First-principles data

With DFT (r2SCAN), we obtain for δ-O3W a magnetic moment per atom of 0.00 μB per atom.
Experiment gives Ti2O3 (R-3c) a density of 4.486 g/cm³ (298 K). Calculations on Ti2O3 (C2/c) with r2SCAN+U yield a mass density of 4.40 g/cm³.
Calculations on Ta7B2 (Pmc21) (no spin) with DFT (r2SCAN) yield a mass density of 15.78 g/cm³, an E_coh of 7.93 eV/atom and a D(EF) of 0.704 per eV per atom.
With DFT (r2SCAN), we obtain for C2HfMn2 (P-421m, no. 113) a mass density of 9.13 g/cm³, a formation energy ΔEcp relative to the most competing phases of 36 meV per atom and an E_coh of 6.05 eV/atom.
With r2SCAN+rVV10, we obtain for GeSiSe4 (P21/c) a magnetic moment per atom of 0.00 μB per atom.
With DFT (r2SCAN), we obtain for O3Tb2 (C2/c, no. 15) (remark: 4f moments left out) a magnetic moment per atom of 0.00 μB per atom.
With the RPA on a second structure type (on r2SCAN's orbitals), we obtain for cubic AlN (F-43m, no. 216) (type: rock salt) a RPA total energy of the NaCl-type polymorph relative to this structure of 125 meV per atom.
With DFT (r2SCAN), we obtain for MoFe3Au3ZnSn (P4mm) (remark: the magnetic order is undecided) a magnetization of 0.65 T and a modulus of the electron spin polarization P(EF) of 23 %.
With DFT (r2SCAN), we obtain for Ca3N2 (R-3c, no. 167) a magnetic moment per atom of 0.00 μB per atom.
Calculations on the (2 1 1) surface of CuNiPd2 (P4/mmm, no. 123) with DFT (PBEsol) yield an E_vac − EF of 4.98 eV.
Calculations on TaGa2Ge2 (P42/m) with DFT (r2SCAN) yield a mean atomic volume of 16.3 Å³/atom.
Calculations on Mn3S4Zn (Pmn21, no. 31) with DFT (r2SCAN) yield a magnetic moment per atom of 0.00 μB per atom.
With r2SCAN+rVV10, we obtain for the (1 1 1) surface of Br5P (P4/nmm, no. 129) a surface energy σ of 0.14 J m-2.
Calculations on O5Ti2Zn2 (Pmn21, no. 31) with r2SCAN+U yield a formation energy of -2.50 eV/atom.
With DFT (r2SCAN), we obtain for C2Sc5 (P21/m, no. 11) a formation energy of -0.48 eV/atom.
With r2SCAN+U, we obtain for MnMoNaO5 (Cm, no. 8) a mean atomic volume of 13.8 Å³/atom.